Calculated properties

When the scandium arsenide (100)/potassium phosphide (10-11) interface is calculated with r2SCAN+rVV10 (remark: this method failed a lab check: work of separation), the ideal work of separation is 0.46 J/m2.
When the Zr5Si3(10-10)/ZrW2(110) interface is calculated with r2SCAN+rVV10, the ideal work of separation is 5.84 J/m2, the shortest nearest-neighbour distance across the interface is 2.49 Å and the ΔΦ (Zr5Si3 relative to ZrW2) is 0.34 eV.
When a beryllium telluride (110)/zinc aluminum telluride (100) stack is calculated with r2SCAN+rVV10 with HSE06 band edges, the valence band offset ΔE_v (positive if lower in ZnAl2Te4) is 0.55 eV and the conduction band offset ΔE_c (positive if lower in ZnAl2Te4) is 0.73 eV.
We ran r2SCAN+rVV10 with HSE06 band edges on I-42d AgInSe2(103) on I-42d AgGaSe2(103) (remark: not checked against measurements) and found that its valence band offset ΔE_v (positive if lower in AgGaSe2) is 0.00 eV and its conduction band offset ΔE_c (positive if lower in AgGaSe2) is -0.50 eV.